PBEsol ΔSCF on r²SCAN+rVV10 geometries predicts that a surface Ga atom (bonded to 3 O, and to C of the adsorbate; 2.4 Å below the adsorbate-free surface's top heavy atom) beside reacted GaEt3 (split into C4H10Ga (on O) and C2H5 (on Ga)) on pristine surface of amorphous InGaZnO4 (at a coverage of 0.86/nm²) (remark: its lab check passed, but had no case like this; one small patch, and a learned potential made the glass; other products may be lower) has a Ga 2p3/2 CLS relative to the substrate component of -0.21 eV.